Q: What does rev-vdW-DF2 give for BH3* → BH2* + H* on acac-precovered Rh(211) (1.7 acac/nm²) (1.78 nm² cell, acac: acetylacetonate) (remark: this method missed its lab check on clean surfaces' barriers; an adsorbed state may be short-lived)?
A: The Ea of the reverse step, with the products adsorbed apart as the reference is 0.48 eV.

Q: What does r²SCAN+rVV10//rev-vdW-DF2 give for dissociation of adsorbed SiH3Cl into adsorbed SiH2Cl and adsorbed H on Ni-terminated δ-Ni2Si(100), axes ordered b < a < c, at a CO precoverage of 5.7 nm⁻² (1.05 nm² cell) (remark: the same calculation in rev-vdW-DF2 missed its lab check on clean surfaces' barriers; the layer rearranges into a higher form than its reference, and a lower one may exist)?
A: The Ea of the reverse step, with the products adsorbed apart as the reference is 0.11 eV, the apparent activation energy relative to the gas-phase reactant is -1.61 eV and the ETS(covered) − ETS(clean), both relative to the gas phase is 0.47 eV.

Task: estimate the RPBE//rev-vdW-DF2 result for the transfer of one oxygen atom from N2O* to the surface, leaving N2*, on Mo(110) initially covered with 2.3 Cp rings/nm² (1.75 nm² cell).
Answer: Ea of the reverse step, with the products adsorbed apart as the reference 2.73 eV and apparent activation energy relative to the gas-phase reactant -1.91 eV